| Formula | Space group | Case | Theory | Remark | Result | measured |
|---|---|---|---|---|---|---|
| In2AlSe3 | - | 2D form | PBE+D3 | - | electron affinity χ 3.7 eV | - |
| Zn2PBr | R3m | - | LDA | doubtful | shear modulus (VRH average) 14.51 GPa; Young's modulus (Voigt–Reuss–Hill average) 39.11 GPa; elastic constant C11 98.94 GPa; elastic constant C12 65.16 GPa; elastic constant C13 14.96 GPa; elastic constant C33 48.32 GPa | - |
| HfZrTiN3 | P3m1 | neutral antisite Zr on the Ti sublattice (ZrTi), 24-atom cell | GGA-PBEsol | - | mean density of states in a window of roughly ±0.4 eV centred on EF 0.328 states/eV per atom | - |
| CuIn2Al3O8 | P1 | Hg substituting for In (site 2 of 2), 1 in 4 | GGA-PBE | - | substitutional energy 2.6 eV | - |
| SrInAl2Sb | P3m1 | Sn incorporated on the In sublattice (SnIn), 16.7% Sn | GGA-PBEsol | - | mean density of states in a window of roughly ±0.4 eV centred on EF 0.317 states/eV per atom | - |
| RuAg2 | Fm-3m | - | GGA-PBEsol | doubtful: it includes the strain energy of another functional's geometry | ΔEf 1.2 eV per atom | - |
| nickel cobalt sulfide | I4_1/amd | neutral antisite S on the Ni sublattice (SNi), 28-atom cell, from the pure elements | MACE-MPA-0 (machine-learned potential) | - | formation energy 2.5 eV | - |
| B2 cesium bromide(110) | - | 12.0 Å film | GGA-PBEsol | - | mean nearest-neighbour (NN) spacing 3.625 Å; geometric slab thickness excluding atomic radii 8.934 Å; shortest interatomic distance d_min 3.614 Å | - |
| Si2CO6 | C2 | Sb incorporated on the Si sublattice (SbSi), 25% Sb | HSE06@PBE | - | theoretical maximum gap around the Fermi energy 3.098 eV; theoretical energy gap between occupied and unoccupied states 1.537 eV; net spin magnetization integrated over the cell 1 Bohr magnetons; maximum local spin moment 0.205 Bohr magnetons | - |
| lithium fluoride | I4/mmm | neutral Li vacancy (VLi), under +0.5% of biaxial strain in the (001) plane, 32-atom cell, F-rich | GGA-PBE | - | formation energy 0.7 eV | - |
| B2NP | R3m | Ga incorporated on the B sublattice (GaB) (next to 1 N), 1 in 26 | r²SCAN | - | theoretical maximum gap around the Fermi energy 0.411 eV; theoretical energy gap between occupied and unoccupied states 0.411 eV | - |
| RuNi(11-20) | R-3m | 9.1 Å film | r²SCAN | - | work function Φ 4.5 eV | - |
| CaHfAs2 | R-3m | neutral Ca vacancy (VCa), under -0.5% of biaxial strain in the (0001) plane ({111} on the underlying cubic axes), 28-atom cell | GGA-PBE | - | mean density of states in a window of roughly ±0.4 eV centred on EF 0.234 states/eV per atom | - |
| Zr2Ti3 | Cm | - | GGA-PBEsol | - | unit-cell parameter a 10.97 Å; lattice parameter b 3.043 Å; c-axis length 11.43 Å | - |
| MnFe2Ni9(0001) | P-3m1 | 6.1 Å film | GGA-PBEsol | - | work function Φ 5.2 eV | - |
| Cd3BeS2Se2 | Cmm2 | neutral Be self-interstitial (Be_i), 32-atom cell, from the pure elements | r²SCAN | - | formation energy 2.1 eV | - |
| ordered Ga0.75Al0.25As0.75Sb0.25 | Cm | - | GGA-PBEsol | - | conduction-band effective mass 0.04 mₑ | - |
| marcasite-type ruthenium diarsenide(100) | - | 13.6 Å film | GGA-PBEsol | - | mean nearest-neighbour (NN) spacing 2.404 Å; geometric slab thickness excluding atomic radii 12.73 Å; shortest interatomic distance d_min 2.358 Å | - |
| rock-salt magnesium sulfide | - | Sb incorporated on the S sublattice (SbS), 1 in 27 | r²SCAN | - | unit-cell parameter a 5.237 Å; average of the 6 shortest interatomic distances from the doping site 2.771 Å; volumetric strain based on volume per atom 1.968 % | - |
| Pt3Se4Te2 | P3m1 | - | LDA | - | mean density of states in a window of roughly ±0.2 eV centred on EF 0.341 states/eV per atom | - |
| silver(II) oxide(101) | P4_2/mmc | 8.3 Å film | GGA-PBE | - | mean density of states in a window of roughly ±0.2 eV centred on EF 0.574 states/eV per atom | - |
| Ag2Cu3Se4 | P-43m | neutral antisite Cu on the Ag sublattice (CuAg) (site 2 of 2), 36-atom cell, from the pure elements | GGA-PBE | doubtful: it includes the strain energy of another functional's geometry | formation energy -1.0 eV | - |
| body-centered cubic tantalum(110) | - | 18.6 Å film | PET-MAD-S 1.6 (machine-learned potential) | - | surface energy σ 2.5 J/m^2 | Ta (bcc, Im-3m): mean surface energy 2.8 J/m² |
| W2MoSi6(001) | C222 | 19.8 Å film | GGA-PBEsol | - | surface energy σ 2.3 J/m^2 | - |
| TaMo(100) | Cmmm | 8.0 Å film | GGA-PBEsol | - | surface energy σ 3.5 J/m^2 | - |
| thallium gallium disulfide | P3m1 | 2D form, 2 layers | PBE+D3(BJ) | doubtful | IP 6.5 eV | - |
| Hf4CN3 | C2/m | Zr incorporated on the Hf sublattice (ZrHf) (next to 1 C and 5 N), 25% Zr | GGA-PBEsol | - | mean density of states in a window of roughly ±0.4 eV centred on EF 0.268 states/eV per atom | - |
| ordered Cd0.25Zn0.75S0.5Se0.5 | P3m1 | - | GGA-PBE | - | shear modulus (VRH average) 24.59 GPa; Young's modulus (Voigt–Reuss–Hill average) 64.64 GPa; elastic constant C11 91.46 GPa; elastic constant C12 43.60 GPa | - |
| ordered Al0.25Ga0.75P0.25Sb0.75 | Pm | - | GGA-PBEsol | - | ΔEf -0.1 eV per atom | - |
| InAl2P3(11-20) | P3m1 | 8.0 Å film | HSEsol | - | electron affinity χ 4.0 eV | - |
| HfTaNbC3(010) | Imm2 | 11.2 Å film | r²SCAN | - | mean density of states in a window of roughly ±0.2 eV centred on EF 0.381 states/eV per atom | - |
| PbSnTe2 | R-3m | neutral Sn-on-Pb antisite, 28-atom cell, from the pure elements | GGA-PBEsol | doubtful | formation energy 0.2 eV | - |